At the r2SCAN+rVV10//rev-vdW-DF2 level, Ru(dmbd)(CO)3 adsorbed on Al-terminated RuAl(100) precovered with 6.2 CH3 per nm² (1.61 nm² cell, dmbd: 2,3-dimethylbutadiene) (remark: the same calculation in rev-vdW-DF2 missed its lab check on clean surfaces) shows an adsorption energy (negative if bound) of -0.84 eV.
At the r2SCAN+rVV10//rev-vdW-DF2 level, AlH(CH3)2 adsorbed on Al/Co-terminated CoAl(110) precovered with 6.6 CH3 per nm² (0.91 nm² cell) (remark: the same calculation in rev-vdW-DF2 missed its lab check on clean surfaces; the layer rearranges into a higher form than its reference, and a lower one may exist; the slab's lower magnetic state isn't used) shows an adsorption energy (negative if bound) of -2.14 eV.
According to RPBE//rev-vdW-DF2, MoO2Cl adsorbed on Si-terminated Mo3Si(110) precovered with 11.8 O per nm² (1.35 nm² cell) (remark: the same calculation in rev-vdW-DF2 missed its lab check on clean surfaces; the surface itself rearranges; the layer rearranges into a higher form than its reference, and a lower one may exist; the layer has a lower arrangement that the search missed) has an adsorption energy (negative if bound) of -1.91 eV.
According to RPBE-D3//r2SCAN+rVV10, PH3 adsorbed on AlN(10-10), with one OH on each top Al and one H on each top N (coverage 1.08 per nm², intact) (remark: not checked against measurements; the surface is metastable, as it has a lower form) has an adsorption energy (negative if bound) of -0.27 eV.
At the RPBE-D3//r2SCAN+rVV10 level, PH3 on fluorine-treated MgO(111), bridging F density 13.1 nm⁻² (not dissociated, surface concentration 1.09E14 cm-2) (remark: not checked against measurements) shows an adsorption energy (negative if bound) of -0.19 eV.
According to optB88-vdW//rev-vdW-DF2, HCl adsorbed on H-precovered (7.8 nm⁻²) Si-terminated NiSi2(111) (1.15 nm² of surface per periodic cell) (remark: the same calculation in rev-vdW-DF2 missed its lab check on clean surfaces) has an adsorption energy (negative if bound) of -0.18 eV and a change in adsorption energy from the clean surface (positive if weaker) of 0.05 eV.
According to rev-vdW-DF2, Ni(dmap)2 adsorbed on Al/Ni-terminated NiAl(110) precovered with 7.3 CH3 per nm² (1.64 nm² cell, dmap: 1-dimethylamino-2-propoxide) (remark: this method missed its lab check on clean surfaces) has an adsorption energy (negative if bound) of -0.79 eV.
At the rev-vdW-DF2 level, NO adsorbed on the bare (111) facet of Al (not dissociated, surface concentration 0.91E14 cm-2) (remark: the same calculation in r2SCAN+rVV10 missed its lab check; at best metastable, as a reacted form is lower in r2SCAN+rVV10) shows an adsorption energy (negative if bound) of -2.95 eV.
According to HSE06-D3//r2SCAN+rVV10, HNMe2 adsorbed on GaN(0001), with three F for every four top Ga atoms (not dissociated, surface concentration 0.95E14 cm-2) (remark: not checked against measurements; the slab has an unscreened polarization field; a bond of the surface opens) has an adsorption energy (negative if bound) of -2.42 eV.
At the rev-vdW-DF2 level, HCOOH adsorbed on Mo(321) with a precoverage of 1.2 C6H6 nm⁻² (1.67 nm² of surface per periodic cell) (remark: this method missed its lab check on clean surfaces) shows an adsorption energy (negative if bound) of -1.82 eV.
At the HSE06-D3//r2SCAN+rVV10 level, SiMe2(NMe2)2 adsorbed on hydroxylated monoclinic HfO2(001), with 7.6 bridging OH per nm² (coverage 0.95 per nm², intact) (remark: not checked against measurements) shows an adsorption energy (negative if bound) of -1.17 eV.
According to r2SCAN+rVV10, O3 on clean monoclinic ZrO2(001) (not dissociated, surface concentration 0.93E14 cm-2) (remark: the surface is metastable, as it has a lower form; at best metastable, as a reacted form is lower in r2SCAN+rVV10; a bond of the surface opens) has an adsorption energy (negative if bound) of -1.78 eV.
At the RPBE//rev-vdW-DF2 level, atomic Cl adsorbed on Rh(211) precovered with 5.6 Cl per nm² (1.07 nm² cell) (remark: the same calculation in rev-vdW-DF2 missed its lab check on clean surfaces) shows an adsorption energy (negative if bound) of -2.14 eV and a change in adsorption energy from the clean surface (positive if weaker) of 1.26 eV.
At the r2SCAN+rVV10 level, BCl3 adsorbed on an amorphous Si3N4 surface carrying 4.3 F and 4.3 NH per nm² (not dissociated, surface concentration 0.86E14 cm-2) (remark: not checked against measurements; one small patch, and a learned potential made the glass; the surface is metastable, as it has a lower form) shows an adsorption energy (negative if bound) of -1.03 eV.
According to HSE06-D3//r2SCAN+rVV10, SiMe4 adsorbed on bare rutile SnO2(110) (not dissociated, surface concentration 0.78E14 cm-2) (remark: not checked against measurements; depends on the slab's thickness) has an adsorption energy (negative if bound) of -1.25 eV.
According to optB88-vdW//rev-vdW-DF2, AlCl2I adsorbed on the (10-11) facet of Ni2Al3 with Al as the terminating layer (remark: the same calculation in rev-vdW-DF2 missed its lab check) has an adsorption energy (negative if bound) of -2.79 eV and a formation energy (against Al(s), HCl(g), HI(g) and H2(g)) of -5.96 eV.